Within PET-OMat-S (machine-learned potential), Zr substituting for W (ZrW) in ordered W0.5Mo0.5Ni in P4/mmm (1 in 8) is found to have a substitutional energy of -0.76 eV.
Within r2SCAN+rVV10, Si substituting for Pb in beta-PbO in Pbcm (1 in 16) is found to have a substitutional energy of -1.02 eV.
Pd substituting for Ag in Ti2AgCu3 in P3m1 (1 in 9) was studied in PET-MAD-S 1.6 (machine-learned potential), where its substitutional energy equals -0.85 eV.
Ca substituting for Sc (CaSc) in La2ScAlO6 in P21/c (1 in 4) was studied in HSE (remark: doubtful: it includes the strain energy of another functional's geometry), where its substitutional energy equals 5.99 eV.
Within LDA, Zn substituting for Ga in H3GaNF3 in C2 (1 in 6) (remark: doubtful: it includes the strain energy of another functional's geometry) is found to have a substitutional energy of 3.52 eV.
Cd substituting for Zn in LaZnIn in P63mc (1 in 8) was studied in HSE, where its substitutional energy equals -0.01 eV.
Within GGA-PBEsol, Sb substituting for As (SbAs) in Tl2CuAsO4 in P21 (1 in 4) (remark: doubtful: two programs disagree under PBEsol) is found to have a substitutional energy of 1.04 eV.
Ti substituting for In (TiIn) in InGaAlSb3 in P2 (1 in 4) was studied in HSE (remark: doubtful: it includes the strain energy of another functional's geometry), where its substitutional energy equals 0.60 eV.
Within PET-OMat-S (machine-learned potential), Hf substituting for La (HfLa) in Rb3LaCl6 in R-3 (1 in 4) is found to have a substitutional energy of 2.52 eV.
Within HSE, As substituting for S in AuGaS2 in R-3m (1 in 14) (remark: doubtful: it includes the strain energy of another functional's geometry) is found to have a substitutional energy of 2.25 eV.
Within SevenNet-0 (machine-learned potential), B substituting for Si in CdSiAs2 in P-4m2 (1 in 8) is found to have a substitutional energy of 0.75 eV.
Mg substituting for W in WRh3 in P63/mmc (1 in 6) was studied in MACE-MPA-0 (machine-learned potential), where its substitutional energy equals -0.13 eV.
Within r2SCAN+SOC, Ag substituting for Mg (AgMg) in MgZrSb2 in P-3m1 (1 in 9) is found to have a substitutional energy of 1.11 eV.
Zn substituting for Ga (ZnGa) (site 3 of 4) in ordered GaAs0.5Sb0.5 in Pmn21 (1 in 16) was studied in vdW-DF2 (remark: doubtful: it includes the strain energy of another functional's geometry), where its substitutional energy equals 0.25 eV.
Se substituting for F in RbH2OF in Pnma (1 in 8) was studied in GGA-PBEsol, where its substitutional energy equals 5.48 eV.
In substituting for Ga (InGa) (8-fold site) in MgNi4Ga3 in R-3m (1 in 12) was studied in HSE, where its substitutional energy equals 0.80 eV.